Calculated properties

hybrid DFT (HSE06) run on Au4Fr4Se3S (#44) (remark: doubtful: it includes the strain energy of another functional's geometry) finished: mixing energy relative to FrAuSe and FrAuS in the Cmcm structure = 1.155 meV/atom